Computed values

Formula; Space group; Theory; Result
cadmium cyanamide; R3̄m, rhombohedral; r2SCAN; "VBM shift per unit temperature at 300 K excluding lattice expansion 0.33 meV/K; zero-point shift ΔE_VBM without lattice expansion 157 meV; VB edge energy shift ΔE_v at 300 K excluding lattice expansion 216 meV"
Sr2MgGe2O7; P-421m; r2SCAN; "temperature coefficient of the conduction band edge at 300 K (fixed lattice) -0.46 meV/K; ZPR_c at fixed lattice constants -196 meV; electron–phonon renormalisation of the conduction band minimum at 300 K with fixed lattice parameters -276 meV"
scheelite-type BiF₄Li; -; r2SCAN; "temperature coefficient of the conduction band edge at 300 K (fixed lattice) -0.99 meV/K; ZPR_c at fixed lattice constants -410 meV; electron–phonon renormalisation of the conduction band minimum at 300 K with fixed lattice parameters -584 meV"
BaCaGa₄O₈; Imm2, orthorhombic; r2SCAN; "VBM shift per unit temperature at 300 K excluding lattice expansion 0.68 meV/K; zero-point shift ΔE_VBM without lattice expansion 302 meV; VB edge energy shift ΔE_v at 300 K excluding lattice expansion 431 meV"
WMoSe4; P-6m2; r2SCAN; "VBM shift per unit temperature at 300 K excluding lattice expansion 0.01 meV/K; zero-point shift ΔE_VBM without lattice expansion 4 meV; VB edge energy shift ΔE_v at 300 K excluding lattice expansion 5 meV"
3R-molybdenum disulfide; -; r2SCAN; "temperature coefficient of the conduction band edge at 300 K (fixed lattice) -0.19 meV/K; ZPR_c at fixed lattice constants -43 meV; electron–phonon renormalisation of the conduction band minimum at 300 K with fixed lattice parameters -76 meV"
forsterite (magnesium orthosilicate); -; r2SCAN; "temperature coefficient of the conduction band edge at 300 K (fixed lattice) -0.29 meV/K; ZPR_c at fixed lattice constants -242 meV; electron–phonon renormalisation of the conduction band minimum at 300 K with fixed lattice parameters -283 meV"
Mg2(BO3)F; Pnma; r2SCAN; "temperature coefficient of the conduction band edge at 300 K (fixed lattice) -0.35 meV/K; ZPR_c at fixed lattice constants -289 meV; electron–phonon renormalisation of the conduction band minimum at 300 K with fixed lattice parameters -337 meV"
chalcopyrite zinc germanium arsenide; -; r2SCAN; "temperature coefficient of the conduction band edge at 300 K (fixed lattice) -0.10 meV/K; ZPR_c at fixed lattice constants -12 meV; electron–phonon renormalisation of the conduction band minimum at 300 K with fixed lattice parameters -35 meV"
TiSn3O8; Immm; r2SCAN; "VBM shift per unit temperature at 300 K excluding lattice expansion 0.23 meV/K; zero-point shift ΔE_VBM without lattice expansion 220 meV; VB edge energy shift ΔE_v at 300 K excluding lattice expansion 253 meV"
BaP₁₀Si₇; P1, triclinic; r2SCAN; "temperature coefficient of the conduction band edge at 300 K (fixed lattice) -0.14 meV/K; ZPR_c at fixed lattice constants -40 meV; electron–phonon renormalisation of the conduction band minimum at 300 K with fixed lattice parameters -65 meV"
tetragonal SrTiO3; I4/mcm; r2SCAN; "temperature coefficient of the conduction band edge at 300 K (fixed lattice) 0.26 meV/K; ZPR_c at fixed lattice constants -126 meV; electron–phonon renormalisation of the conduction band minimum at 300 K with fixed lattice parameters -62 meV"
zincblende GeSi; -; r2SCAN; "VBM shift per unit temperature at 300 K excluding lattice expansion 0.12 meV/K; zero-point shift ΔE_VBM without lattice expansion 27 meV; VB edge energy shift ΔE_v at 300 K excluding lattice expansion 50 meV"
IrSiS; P21/c; r2SCAN; "VBM shift per unit temperature at 300 K excluding lattice expansion 0.15 meV/K; zero-point shift ΔE_VBM without lattice expansion 40 meV; VB edge energy shift ΔE_v at 300 K excluding lattice expansion 65 meV"
Y2HfS5; Pnma; r2SCAN; "temperature coefficient of the conduction band edge at 300 K (fixed lattice) -0.14 meV/K; ZPR_c at fixed lattice constants -46 meV; electron–phonon renormalisation of the conduction band minimum at 300 K with fixed lattice parameters -71 meV"
Hf3ZrO8; P-1; r2SCAN; "temperature coefficient of the conduction band edge at 300 K (fixed lattice) -0.14 meV/K; ZPR_c at fixed lattice constants -219 meV; electron–phonon renormalisation of the conduction band minimum at 300 K with fixed lattice parameters -234 meV"
rocksalt cadmium sulfide; Fm3̄m, cubic; r2SCAN; "VBM shift per unit temperature at 300 K excluding lattice expansion 0.14 meV/K; zero-point shift ΔE_VBM without lattice expansion 56 meV; VB edge energy shift ΔE_v at 300 K excluding lattice expansion 79 meV"
CdCu₂S₃SiTe; Cm, monoclinic; r2SCAN; "temperature coefficient of the conduction band edge at 300 K (fixed lattice) -0.18 meV/K; ZPR_c at fixed lattice constants -34 meV; electron–phonon renormalisation of the conduction band minimum at 300 K with fixed lattice parameters -72 meV"
wurtzite-stannite Cu2CdGeS4; Pmn21; r2SCAN; "temperature coefficient of the conduction band edge at 300 K (fixed lattice) -0.16 meV/K; ZPR_c at fixed lattice constants -38 meV; electron–phonon renormalisation of the conduction band minimum at 300 K with fixed lattice parameters -69 meV"
InGa3N4; Cm; r2SCAN; "temperature coefficient of the conduction band edge at 300 K (fixed lattice) -0.12 meV/K; ZPR_c at fixed lattice constants -63 meV; electron–phonon renormalisation of the conduction band minimum at 300 K with fixed lattice parameters -83 meV"
disilicon dinitride oxide; Cmc2₁, orthorhombic; r2SCAN; "temperature coefficient of the conduction band edge at 300 K (fixed lattice) -0.31 meV/K; ZPR_c at fixed lattice constants -234 meV; electron–phonon renormalisation of the conduction band minimum at 300 K with fixed lattice parameters -282 meV"
gallium antimonide; -; r2SCAN; "temperature coefficient of the conduction band edge at 300 K (fixed lattice) -0.07 meV/K; ZPR_c at fixed lattice constants -5 meV; electron–phonon renormalisation of the conduction band minimum at 300 K with fixed lattice parameters -22 meV"
2H-tungsten diselenide; -; r2SCAN; "temperature coefficient of the conduction band edge at 300 K (fixed lattice) -0.17 meV/K; ZPR_c at fixed lattice constants -22 meV; electron–phonon renormalisation of the conduction band minimum at 300 K with fixed lattice parameters -58 meV"
α-triphosphorus pentanitride; C2/c, monoclinic; r2SCAN; "temperature coefficient of the conduction band edge at 300 K (fixed lattice) -0.26 meV/K; ZPR_c at fixed lattice constants -277 meV; electron–phonon renormalisation of the conduction band minimum at 300 K with fixed lattice parameters -315 meV"